Simulation summary

At the DFT-PBEsol level, iron indium nitride (Fe7InN2) (space group Fm-3m, No. 225) (+0.75% biaxial strain in the (001) plane) shows a DOS within ~0.2 eV of EF of 1.282 states/eV per atom, a spin polarisation of the electronic states near the Fermi level of -32.32 %, a largest on-site spin moment of 3.010 μ_B, a ΔE vs. the undeformed cell of 1.006 meV atom⁻¹ and a mean biaxial stress (tension positive) of 1.891 GPa.
At the MACE-MPA-0 (machine-learned potential) level, manganese chromium cobalt germanide (Mn3CrCoGe3) (space group P6_322, No. 182) shows a formation energy of -0.11 eV atom⁻¹.
As measured, Fe3Ga (Fm-3m) has an ordered moment of 1.5 μB (for Fe, 298 K, site A). According to DFT-PBEsol, L12 Fe3Ga (space group Pm-3m, No. 221) (spins parallel) has a DOS within ~0.2 eV of EF of 0.562 states/eV per atom, a mean Fermi speed of 2.601 10⁵ m/s, a spin polarisation of the electronic states near the Fermi level of 0.09 % and a largest on-site spin moment of 2.321 μ_B.
According to hybrid DFT (HSE06), rhodium tin telluride (RhSnTe) (space group P2_1/c, No. 14) (at 1.5 GPa) has a calculated bandgap energy of 0.56 eV.
At the hybrid DFT (HSE06) level, lithium iron(III) oxide (space group I4_1/amd, No. 141) (spins up-up-down-down) (remark: doubtful: the run may have ended in a false, metastable or unconverged electronic or spin state) shows a calculated bandgap energy of 0.00 eV.
At the DFT (r2SCAN) level, Cd5Pb3S7Te (space group Cm, No. 8) shows a formation energy of -0.62 eV atom⁻¹.
At the DFT-PBEsol level, tin carbide (space group R3m, No. 160) shows a mean atomic volume of 15.9 A^3/atom.
At the DFT-PBEsol level, intermetallic CoNi5 (space group P-62m, No. 189) (-2% biaxial strain in the (0001) plane) shows a mean atomic volume of 10.1 A^3/atom.
Experimentally, unstrained Mo3Si (Pm-3n) has a band gap of 0 eV (a metal, no gap). At the hybrid DFT (HSE06) level, A15 trimolybdenum silicide (-4.5% uniaxial strain along [001]) shows a calculated bandgap energy of 0.00 eV.
According to DFT-PBEsol, BaSn2 (space group P6/mmm) (remark: doubtful) has a mean Fermi speed of 5.474 10⁵ m/s.
At the PET-OMat-S+D3(BJ) (machine-learned potential) level, C2H4O2SSe (space group Pc) shows a lowest q = 0 optical phonon frequency ν_opt (minus sign if imaginary) of 52.33 1/cm.
According to DFT-PBEsol, intermetallic UCoGa5 (space group P4/mmm, No. 123) (+3% uniaxial strain along [001], other dimensions held) has a DOS within ~0.2 eV of EF of 0.755 states/eV per atom, a ΔE vs. the undeformed cell of 10.02 meV atom⁻¹ and a uniaxial stress σ (positive in tension) of 6.105 GPa.
According to DFT-PBEsol, bismuth vanadium chloride (BiVCl6) (space group R-3, No. 148) (-2% uniaxial strain along [0001]) has a DOS within ~0.2 eV of EF of 0.681 states/eV per atom, a spin polarisation of the electronic states near the Fermi level of 100 %, a largest on-site spin moment of 1.804 μ_B, a ΔE vs. the undeformed cell of 1.192 meV atom⁻¹ and a uniaxial stress σ (positive in tension) of -0.776 GPa.
According to DFT-PBEsol, vanadium silicide (V2Si) (space group I4/mcm, No. 140) has a formation energy of -0.48 eV atom⁻¹.
At the DFT-PBEsol level, intermetallic MoAu8 (space group I4/mmm, No. 139) shows a K0 of 174 GPa.
Measurements on Ca2SnO4 (Pbam) find a band gap of 5.05 eV. At the mBEEF level, Ca2SnO4 (space group Pnma) shows a calculated bandgap energy of 3.08 eV.
At the DFT (r2SCAN) level, intermetallic Mn2Co3Pt2Ni (space group I-4m2, No. 119) shows a calculated bandgap energy of 0.00 eV.
At the r2SCAN+D3(BJ) level, ClSSc (space group R3m, No. 160) shows a calculated bandgap energy of 2.89 eV.
According to hybrid DFT (HSE06), manganese phosphide (Mn3P) (space group I-4, No. 82) (+0.8% uniaxial strain along [001]) has a DOS within ~0.4 eV of EF of 0.343 states/eV per atom, a spin polarisation of the electronic states near the Fermi level of -7.27 % and a largest on-site spin moment of 3.285 μ_B.
At the r2SCAN+rVV10 level, titanium cobalt nickel silicide (Ti2CoNiSi2) (space group R3m, No. 160) (+3% biaxial strain in the (0001) plane) shows a ΔE vs. the undeformed cell of 17.11 meV atom⁻¹ and a mean biaxial stress (tension positive) of 5.912 GPa.
According to PET-MAD-S 1.6 (machine-learned potential), perovskite NNbO2Sr has an arithmetic mean of the Voigt and Reuss shear moduli of 109.0 GPa, an E_VRH of 268.9 GPa, a ΔE (vs. Ima2 phase) of 67.79 meV atom⁻¹, a Poisson's ratio from the Hill-averaged bulk and shear moduli of 0.234, an aggregate compressional wave velocity VP of 7.367 km/s and a polycrystalline transverse sound velocity of 4.342 km/s.
According to hybrid DFT (HSE06), K2PdH3Cl (space group Amm2) has a calculated min. direct gap of 3.602 eV and a 50th-percentile optical transition energy of 8.773 eV.
According to DFT-PBEsol, BrIO8Rb2 (space group I-4m2, No. 119) (at 2.5 GPa) has a mean atomic volume of 17.5 A^3/atom.
At the MS-PBEl level, intermetallic TaCoAg2Al4 (space group P4/mmm, No. 123) shows a magnetic moment per atom of 0.25 Bohr magnetons per atom.
According to optB88-vdW+U, barium cobalt uranium oxide (Ba2CoUO6) (space group Fm-3m, No. 225) (remark: doubtful) has a DOS within ~0.2 eV of EF of 0.594 states/eV per atom and a spin polarisation of the electronic states near the Fermi level of -99.69 %.
According to DFT (r2SCAN), RhCo5Ni4 (space group P3m1) (-0.75% biaxial strain in the (0001) plane) has a DOS within ~0.2 eV of EF of 0.791 states/eV per atom, a spin polarisation of the electronic states near the Fermi level of -63.58 % and a largest on-site spin moment of 1.972 μ_B.
At the HSE12s+SOC level, titanium zirconium bismuth phosphide (Ti3ZrBi2P2) (space group P-6m2, No. 187) shows a calculated bandgap energy of 0.00 eV.
According to DFT-PBEsol, intermetallic Co2Pd4Ni3 (space group C2/m, No. 12) has a mean distance d_avg of the 12 nearest atoms from the Pd site of 2.634 angstrom.
At the HISS+SOC level, RuIrNi4Si6 (space group Pmm2) shows a mean atomic volume of 11.7 A^3/atom.
According to DFT-PBEsol, BaCdLaSrTe4 (space group Imma, No. 74) (Imma order with 50% unlike pairs) has a calculated bandgap energy of 0.00 eV.
At the PET-MAD-S 1.6 (machine-learned potential) level, ZrAgGe2 (space group P4/nmm) shows a K0 of 115 GPa.
At the DFT (r2SCAN) level, intermetallic Sc4AgZn2Al (space group C2/m, No. 12) (R-3m order) shows a DOS within ~0.4 eV of EF of 0.692 states/eV per atom.